Simulation summary

crystal; symmetry; case; functional; valence band maximum below the vacuum level [eV]
YCuSe2; P3m1; (11-20) surface, 6.1 Å film; PBEsol; 4.61
CsClF2; C2/m; (100) surface, 12.5 Å film; r2SCAN; 7.24